Computed values

BeRu2Zr (space group Fm-3m, cubic) | DFT (r2SCAN) | formation energy -0.27 eV per atom
MgTe2 (space group Pnnm) | DFT (r2SCAN) | formation energy -0.67 eV per atom